Simulation summary

surface reaction SiH₂N(C(CH₃)(NCH₃))(CH₃)(ads) → SiHN(C(CH₃)(NCH₃))(CH₃)(ads) + H(ads) on Ru(0001); r²SCAN+rVV10//rev-vdW-DF2 (remark: not checked against measurements); energy of reaction with all species adsorbed separately: -0.12 eV
surface reaction SiHN(CH₃)₂_ads → N(CH₃)₂_ads + SiH_ads over Mo(110); r²SCAN+rVV10//rev-vdW-DF2 (remark: not checked against measurements); energy of reaction with all species adsorbed separately: -0.40 eV
reaction Ti(CH3CH(CH3)O)2* → Ti(CH3CH(CH3)O)(CH3C(CH3)O)* + H* on Si-terminated C49-TiSi2(021) (axes a < c < b); optB88-vdW//rev-vdW-DF2 (remark: this method puts whole depositions too far uphill; the surface itself rearranges); energy of reaction with all species adsorbed separately: -0.19 eV
Cl atom transfer from adsorbed SiHCl₃ to the Si-terminated (112) surface of tetragonal MoSi₂, leaving SiHCl₂*; optB88-vdW//rev-vdW-DF2 (remark: not checked against measurements); energy of reaction with all species adsorbed separately: -1.29 eV
reaction TiCpN* → TiN* + (Cp)* on N/Ti-terminated TiN(100); optB88-vdW//rev-vdW-DF2 (remark: this method puts whole depositions too far uphill); energy of reaction with all species adsorbed separately: 1.43 eV
adsorbate-free m-HfO₂(001), etch step *OH + *OH → *O + H2O(g) (H2O forming from OH and a neighbouring OH; once the site has reacted with 2 HBr), 1.06 nm² cell; rev-vdW-DF2//r²SCAN+rVV10 (remark: not checked against measurements; the initial surface may have a lower form; the product is barely a minimum; the surface is metastable, as it has a lower form); reaction energy with the products still adsorbed: 1.28 eV
surface reaction CH₃C(O)CHC(O)O_ads → CH₃C(CH)O_ads + CO₂_ads over Cu(111); RPBE//rev-vdW-DF2 (remark: not checked against measurements); energy of reaction with all species adsorbed separately: -0.50 eV
F-Si(100) surface (2×1, 1 F on each dimer atom), etch step F2(g) → F (on a further Si) + F (on the site's neighbour Si), with the surface's As-Si and Si-Si parted (the first reaction of F2 near the Si-Si back bond of (*Si)2(*SiF)SiF; doped with As; As in place of a subsurface Si, two bonds from the site), 1.18 nm² cell; RPBE//r²SCAN+rVV10 (remark: not checked against measurements; a state is metallic, and so sensitive to the k-mesh; for very heavy doping, and the dopant's effect is uncertain by about 0.1 eV); product energy relative to the separated reactants: -6.39 eV